Computed values

compound & space group & functional & theoretical band gap [eV] & expt. \\
\hline
Zr$_2$CO & Pmma, orthorhombic & rSCAN & 0.0 & - \\
rock-salt RbCl & Fm-3m & GW (G₀W₀@r2SCAN) & 8.0 & band gap = 8.3 eV \\
MgZnSiO$_4$ & Imma, orthorhombic & DD-r2SCANH+SOC & 6.6 & - \\
Sc$_2$ZrPd$_2$Pt & Immm, orthorhombic & HSE06 & 0.0 & - \\